Computed values

With r2SCANh, we obtain for Cu4KNb2S8Tl [Pm] (remark: doubtful: it includes the strain energy of another functional's geometry) a mixing energy relative to KCu2NbS4 and TlCu2NbS4 in the Ama2 structure of -0.756 meV atom⁻¹.